## tetragonal LuSi$_2$TaO$_8$ (I-4)
PET-OMAD-S (machine-learned potential) results
elastic constant C$_{44}$: 81.11 GPa
Poisson's ratio ν$_H$ in the Hill approximation: 0.300
longitudinal wave speed c$_L$ in a polycrystal: 6.734 km s⁻¹
shear sound speed (polycrystalline): 3.602 km s⁻¹
θ$_D$ from elastic constants: 561.1 K

## monoclinic Ta$_3$Ti (C2/m)
DFT (r2SCAN) results
cell volume per atom: 17.8 Å^3/atom

## CaGe4O9 (C2), -0.5% biaxial strain in the (010) plane
PBE0-1/3 results
computed minimum vertical band gap: 6.814 eV

## hexagonal krypton (Kr) (P6$_3$/mmc), at 2 GPa
PET-OMat-S+D3(BJ) (machine-learned potential) results
cell volume per atom: 38.8 Å^3/atom